With PBEsol+D3(BJ), we obtain for NaAs (P4/mmm) a calculated band gap Eg of 0.00 eV.